rev-vdW-DF2 gives the band of the antisymmetric B-O stretch of OH bonded to B (one mode per cell) at the reacting site before the step B-O-H* + HfCl4 → B-O-HfCl3* + HCl (earlier: BCl3 binds at O-H and loses Cl as HCl, then H2O replaces the grafted group's Cl with OH, releasing HCl (twice)) on hydroxylated α-cristobalite SiO<sub>2</sub>(101) (single silanols, 4.9 OH/nm²) (supercell cross-section 1.6 nm²) (remark: such values missed their lab check in r2SCAN+rVV10) a harmonic wavenumber of 1338 cm-1.